Simulation summary

- SrCu3Si2 (10-10) surface (P63/mmc), 10.4 Å film: optPBE-vdW (remark: doubtful: it includes the strain energy of another functional's geometry) surface energy σ 1.16 J m-2
- SnGeBi4Te8 (Cm), freestanding sheet, 1 layer: r²SCAN+D3(BJ) computed smallest direct gap 0.632 eV